Calculated properties

| formula | space group | system | theory | magnetization M [Bohr magnetons per atom] |
|---|---|---|---|---|
| orthorhombic TiCrO4 | Cmmm, No. 65 | (100) facet, 12.7 Å film | optB88-vdW | 0.33 |